First-principles data

Within LDA, RuAs (space group Pnma) (-2% uniaxial strain along [001]) is found to have a calculated band gap of 0.00 eV. K2CuAs (space group Cmcm) ((001) biaxial strain, ε = -2.25%) was studied in GGA-PBE, where its a equals 9.923 Å, its b-axis length equals 7.451 Å, its unit cell dimension c equals 6.086 Å, its crystallographic density D_x equals 3.198 g/cm3, its average nearest-neighbour interatomic distance equals 2.849 Å and its shortest center-to-vertex distance in the Cu coordination polyhedron equals 2.350 Å. Within TPSS, RuNiAl2 (space group Cmmm) is found to have a near-Fermi-level density of states (DOS, window half-width ≈ 0.4 eV) of 0.268 states/eV per atom. Within vdW-DF-cx, TiHf2NbO8 (space group P2) (+1.5% uniaxial strain parallel to [010]) is found to have a calculated band gap of 0.00 eV.